Calculated properties

crystal  system  method  remark  result
wz-Al0.67Sc0.33N:Zn,Hf with 4.17% Zn and 4.17% Hf as percentages of all cation sites  stress-free, one quasi-random Al28Sc16Hf2Zn2N48 cell  DFT (LDA)  the same calculation in r2SCAN+rVV10 missed its lab check  high-frequency relative permittivity ε∞ perpendicular to c 5.59; electronic contribution-only relative permittivity ε∞,33, 3 ∥ c 5.96
gaseous NH2Br  name: bromoamine  CCSD(T)//ωB97X-D3(BJ)  not checked against measurements  AIE 9.42 eV; AEA to a weakly bound anionic complex of fragments 1.55 eV; VDE of the anionic complex of weakly interacting fragments 3.70 eV
SiBr3CH3 on Si-terminated TaSi2(10-12)  -  RPBE//rev-vdW-DF2  the same calculation in rev-vdW-DF2 missed its lab check  chemisorption or physisorption energy (negative if bound) 0.27 eV; E_f (vs. CH4(g), SiH4(g), HBr(g), H2(g)) -1.59 eV
amorphous Ta2O5 with 4.7 OH/nm²  MoCl5 adsorbed on a full inhibitor layer of acetic acid (bound by AcOH + OH* → C2H3O2* + H2O; 3.9 per nm²), less one molecule per cell,, 1.27 nm² cell, gas at 10 Pa  transition-state theory on optB88-vdW//r2SCAN+rVV10  not checked against measurements; one patch of a glass that a learned potential made; the slab has a lower form; with estimated vibrations  log10 of the equilibrium fractional coverage by the intact molecule at 400 °C, ignoring reactions -0.5
Ru(acac)(CO)2 adsorbed on Ru/Si-terminated CsCl-type RuSi(110)  acac: acetylacetonate  optB88-vdW//rev-vdW-DF2  the same calculation in rev-vdW-DF2 missed its lab check  formation energy relative to Ru(s), CH4(g), H2O(g) and H2(g) 6.84 eV
*Al(C2H5)3 + *IrF6 → *Al(C2H5)3F + *IrF5 on the mixed Al/Ir-terminated IrAl(110) surface  -  rev-vdW-DF2  this method puts whole depositions too far uphill; a bond is so stretched that an adsorbate may be little more than its pieces; the surface itself rearranges  reaction energy with each species adsorbed separately -2.72 eV
ZrO2 (polar orthorhombic Pca2₁) doped with Ba on 3.12% of the cation sublattice and charge-balanced by vacancies on 1.56% of O sites  (001) film at +2% biaxial strain, one quasi-random Zr31BaO63 cell, single domain, axis 1 the long one and 3 along the polarization as counted from fluorite  DFT-r2SCAN  not checked against measurements  elastic tensor component C44 75 GPa; elastic tensor component C55 50 GPa; elastic tensor component C66 82 GPa
H atom transfer from adsorbed CH3CNC(CH2)CH2 to the Al-terminated θ-CuAl2(001) surface, leaving CH2C(CH2)NCCH2*  -  RPBE//rev-vdW-DF2  the surface itself rearranges  activation energy from the adsorbed reactant 1.02 eV